Simulation summary

Rb$_2$NaInBr$_4$ (P2/m) by TASK => effective mass of electrons 0.80 m_0
3C-aluminum nitride, uniaxial [111] strain of +1.5% by GW (G0W0 from HSE06) => theoretical band gap 5.28 eV; vs experimental value: unstrained AlN (zincblende, F-43m): band gap = 5.4 eV (298 K)
ordered K$_{0.5}$Na$_{0.5}$TaO$_3$ (Fm-3m) by PBEsol => bulk modulus K 206 GPa
KBa2ReO6 (Fm-3m) by vdW-DF-cx => effective mass of electrons 0.86 m_0
monoclinic arsenic triselenide, uniaxial [001] strain of -1% by r2SCAN+D3(BJ) => energy relative to the unstrained structure 0.688 meV/atom, applied uniaxial stress (σ > 0 for tension) -0.816 GPa
titanium disulfide (P4$_2$/mnm), P = 4 GPa by r²SCAN => a-axis lattice constant 5.783 Å, lattice constant c 3.381 Å, density 3.289 g/cm3, average nearest-neighbor distance ⟨d$_{NN}$⟩ 2.349 Å, minimum distance from S to its nearest neighbors 2.349 Å, distance from sulfur to the furthest atom in its first coordination sphere 2.458 Å; vs experimental value: TiS2 (CdI2 type, P-3m1) at ambient pressure: density = 3.242 g/cm³ (single crystal, measured density)
magnesium sesquicarbide (C2/m) by r²SCAN (remark: without LO-TO splitting) => highest Γ-point phonon frequency 1731 cm^-1
Sc$_2$AgAl (P4/mmm), keeping the Sc$_2$CuAl lattice by vdW-DF2 => D(E) averaged from about 0.2 eV below to about 0.2 eV above E$_F$ 0.753 states/eV per atom, mean Fermi velocity ⟨v$_F$⟩ 2.807 10⁵ m/s
fergusonite lutetium niobate, -1% isotropic strain within the (001) plane by PET-MAD-S 1.6 (machine-learned potential) => energy relative to the unstrained structure 1.883 meV/atom, mean in-plane stress (negative in compression) -2.643 GPa
CaYPS (R3m) by r²SCAN => heat of formation -2.09 eV atom⁻¹
HfZrS4 (C2/m), -3% uniaxial strain along [010] by r2SCAN+D3(BJ) => energy relative to the unstrained structure 9.682 meV/atom, applied uniaxial stress (σ > 0 for tension) -4.516 GPa
cadmium germanium phosphide chalcopyrite by SevenNet-l3i5 (machine-learned potential) => lowest Γ-point phonon frequency excluding acoustic modes (imaginary reported as negative) 62.08 cm^-1